Q: What does r²SCAN+rVV10 give for InCl3/NiSi(010), clean surface, Pnma setting (b shortest) (0.89 intact molecules per nm²) (remark: not checked against measurements; partly dissociated, with a bond stretched by over 18%; the thin slab distorts; counts from the monomer, though the vapour can be largely dimers; the surface is metastable, as it has a lower form; at best metastable, as a reacted form is lower in r2SCAN+rVV10)?
A: The adsorption energy (negative if bound) is -3.61 eV.

Task: estimate the HSE06 result for F interstitial in amorphous In-Ga-Zn-O (In:Ga:Zn = 1:1:4) (fluoride site at q = -1, bond lengths F–Zn 2.05 and 2.18 Å, F–In 2.14 Å, EF at the CBM, referenced to ½F2) (remark: a learned potential made the glass; not checked against measurements; one site in one model; includes a lasting rearrangement of the glass).
Answer: formation energy (charge -1) -3.15 eV

Task: estimate the rev-vdW-DF2//r²SCAN+rVV10 result for the reaction Si-H* + MoO2Cl2 → Si-Cl* + MoHO2Cl on Si(100)-(2×1):H with one H per dimer atom (1.18 nm² periodic slab model) (remark: not checked against measurements).
Answer: reaction energy (from the separated reactants to the adsorbed products) 0.10 eV, reaction energy (from the separated reactants to the separated products) 0.50 eV and desorption energy of the gaseous product 0.40 eV

Task: estimate the r²SCAN + T-matrix and Boltzmann transport result for a S substitutional (SC) in C (#227) (+1 charge state with 1 unpaired e⁻, excluding scattering by free carriers) (remark: this method missed its lab check on dopants that give free carriers; leaves out scattering by the defect's spin or reorientation).
Answer: threshold defect concentration (lowering the lattice thermal conductivity at 300 K by 10%) 1.3e+18 cm⁻³ and threshold defect concentration (lowering the lattice thermal conductivity at 300 K by 50%) 2e+19 cm⁻³

Task: estimate the ωB97M-V//ωB97X-D3(BJ) result for the removal of NO from gaseous Fe(NO)2 to leave Fe(NO) (remark: not checked against measurements; spin-contaminated; a ground state's spin is unsure).
Answer: bond dissociation energy at 0 K 2.38 eV

Q: What does r²SCAN+rVV10 give for Mg-doped polar orthorhombic ZrO2 (Pca2₁) with Mg on 3.12% of cation sites and charge-compensating vacancies on 1.56% of O sites ((111) film, -2% biaxial strain, Zr31MgO63 SQS cell, single domain, axis 1 = long axis, axis 3 ∥ P (fluorite reference)) (remark: not checked against measurements)?
A: The piezoelectric constant e33 is -2.06 C/m², the piezoelectric constant e31 is -1.15 C/m², the piezoelectric constant e32 is -2.00 C/m², the piezoelectric constant e15 is -0.18 C/m² and the piezoelectric constant e24 is 0.73 C/m².

Task: estimate the ωB97M-V/SMD//B3LYP-D4 result for the second transition state in the aqueous cleavage of the Si-N bond of Si(NHSiH3)(OH)2-NHSiH3 (a cluster model of silicon nitride) by HF with H3O⁺ (3 further explicit waters, etchant at 1 mol/L, its parts already together, associative path; at this point: H transfer).
Answer: Si-N Wiberg bond order (bond to the leaving group) 0.61, intrinsic atomic orbital charge on the central Si 1.87 e and intrinsic atomic orbital charge on the leaving N -1.08 e

Q: What does harmonic transition-state theory on rev-vdW-DF2 give for dissociation of adsorbed SiCl3N(CH3)2 into SiCl2N(CH3)2* and Cl* on Si-terminated Mo3Si(110) (remark: this method missed its lab check on barriers)?
A: The log10 of the backward rate constant in s⁻¹ (300 °C, per site at unit coverages) is -1.5 and the log10 of the reaction probability per collision from the gas (300 °C) is -3.5.